Calculated properties

When largely disordered NiZr on amorphous ZrO2 is calculated with r²SCAN with HSE06 band edges (remark: a learned potential made the glass; doubtful), the p-type Schottky barrier is 4.182 eV.
When WSTe/Mo0.5W0.5S2 bilayer is calculated with r²SCAN+rVV10 with HSE06 band edges, the ΔE_c (WSTe relative to Mo0.5W0.5S2) is 0.988 eV.
We ran r²SCAN+rVV10 on a V3Ge(100)/Ba2OTe(001) stack (remark: this method failed a lab check: work of separation) and found that its interface separation energy is 0.93 J/m2.
We ran r²SCAN+rVV10 on R-3m Ca2Pt3O8(0001) on R-3m NiBr2(0001) and found that its interface separation energy is 0.42 J/m2, its minimum distance across the interface d_min is 3.18 Å and its interfacial dipole shift is -1.34 eV.
We ran HSE06 + SOC on the junction between GaP and Al0.9375Ga0.0625P on GaP(001) and found that its ΔE_c (Al0.9375Ga0.0625P relative to GaP) is -0.572 eV, its ΔE_v (GaP relative to Al0.9375Ga0.0625P) is 0.557 eV, its calculated band gap E_g of GaP is 2.218 eV and its calculated band gap E_g of Al0.9375Ga0.0625P is 2.203 eV.
We ran r²SCAN+rVV10 with HSE06 band edges on a LaMg3(111) contact to hexagonal MoS2(0001) (remark: this method failed a lab check: a barrier's change between two metals on one substrate) and found that its n-type Schottky barrier is 0.49 eV and its p-type Schottky barrier is 0.96 eV.
When a Bi4Se3(0001)/RbNdO2(0001) stack is calculated with r²SCAN+rVV10, the minimum distance across the interface d_min is 3.52 Å and the interfacial dipole shift is 2.97 eV.
We ran r²SCAN+rVV10 with HSE06 band edges on P63/mmc Cd(10-10) on Cmcm DyCl3(001) (remark: this method failed a lab check: a barrier's change between two metals on one substrate; 4f levels left out) and found that its n-type Schottky barrier is 0.28 eV and its p-type Schottky barrier is 4.50 eV.